Simulation summary

| Compound | Space group | Theory | Remark | Formation energy [eV/atom] |
|---|---|---|---|---|
| Al1 In5 N6 | P-4m2, #115 | optB86b-vdW | doubtful: it includes the strain energy of another functional's geometry | -0.2 |